Calculated properties

monoclinic calcium vanadium oxide Ca₂V₃O₈ (No. 12) (-1.5% biaxial strain in the (001) plane) was studied in HSE06, where its cell volume per atom equals 11.8 Å3/atom. triclinic C₁₀H₁₀Cl₂CdN₆O₂ (No. 2) (+2.4% biaxial strain in the (001) plane) was studied in r2SCANh, where its calculated band-gap energy equals 3.72 eV. tetragonal gallium aluminum telluride GaAlTe₂ (No. 140) was studied in PBEsol, where its m_e* equals 0.40 m_0. Within SevenNet-0 (machine-learned potential), tetragonal cadmium rhodium cobalt carbide CdRhCo₂C (No. 123) (remark: without LO-TO splitting) is found to have a top zone-centre optical mode of 497 cm⁻¹. monoclinic indium gallium phosphide In₂Ga₃P₅ (No. 8) was studied in GFN1-xTB (tight binding) (remark: without LO-TO splitting), where its top zone-centre optical mode equals 361 cm⁻¹. Within r2SCAN, ZnSc4As4S (R3m) (-1% uniaxial strain along [11-20]) is found to have a calculated minimum direct energy gap of 1.464 eV. Within HSE06, rhombohedral In₂Al₅P₆As (No. 160) (+1.5% biaxial strain in the (11-20) plane, other dimensions held) is found to have a calculated minimum direct energy gap of 2.505 eV, a strain-induced change in total energy of 5.951 meV/atom and an average of the two in-plane principal stresses (tension taken as positive) of 2.813 GPa. Within LDA, BaMgAg2V2O8 (P-3) (remark: doubtful: it includes the strain energy of another functional's geometry) is found to have a heat of formation of -2.36 eV/atom. InBiSe2 (C2/c) was studied in PBEsol, where its heat of formation equals -0.31 eV/atom. Within r2SCAN, trigonal zirconium niobium carbide ZrNb₅C₄ (No. 156) is found to have a cell volume per atom of 13.8 Å3/atom. trigonal HfSnSe₂Te₂ (No. 156) was studied in LDA (remark: doubtful: it includes the strain energy of another functional's geometry), where its heat of formation equals -0.61 eV/atom. Within r2SCAN, TiTa2W5 (Pm) is found to have a length of lattice vector a of 5.502 Å, a lattice parameter b of 4.531 Å, a unit-cell parameter c of 5.542 Å, a calculated density of 16.91 g/cm^3, an average nearest-neighbor distance of 2.743 Å and a lattice angle β of the conventional cell of 109.2 deg. Within PBEsol, tetragonal Ti₈CoZn₃ intermetallic (No. 123) is found to have a density of states within about 0.4 eV of the Fermi energy of 0.896 states/eV per atom, a spin polarization near E_F of -0.48 % and a highest spin moment of any atom of 0.378 Bohr magnetons. tetragonal YZr₂Al₄ intermetallic (No. 139) was studied in SOGGA, where its heat of formation equals -0.43 eV/atom. cubic WCo₇ intermetallic (No. 225) (+2% biaxial strain in the (001) plane) was studied in PBEsol, where its strain-induced change in total energy equals 6.564 meV/atom and its average of the two in-plane principal stresses (tension taken as positive) equals 5.090 GPa. rhombohedral Sc₄SeS₂ (No. 166) was studied in SevenNet-0 (machine-learned potential), where its softest optical mode frequency at q = 0 (negative if unstable) equals 72.56 cm⁻¹.